Calculated properties

crystal; space group; case; functional; remark; calculated HOMO-LUMO gap [eV]
K2H6CoP2O8; C2/m; N substituting for O (2-fold site), 1 in 16; r2SCAN+rVV10; -; 0.459
SnNiCu2O4; P2/m; Co replacing Cu (CoCu) (site 2 of 2), 25% Co-doped; WC; -; 0.000
GaHg2AgTe4; I-42m; -; DFT (r2SCAN); -; 0.135
Ge5C; P-3m1; Si replacing Ge (SiGe) (site 4 of 5), 1-in-40 replacement; GFN1-xTB (tight binding); -; 0.000
ordered In0.5Ga0.5P0.5Sb0.5; P3m1; S replacing P (SP), 1-in-9 replacement; DFT (PBEsol); -; 0.000
In2Ga2AsSb3; Pm; -; DFT (PBEsol); -; 0.000
Ga2BP3; P3m1; neutral B vacancy (VB) (site 2 of 2), 48-site supercell; DFT-LDA; doubtful: the moment doesn't fit the electron count, so bands are partly filled on this k-mesh; 0.000
rock salt SnSe; -; Br replacing Se (BrSe), 1-in-16 replacement; TM; -; 0.000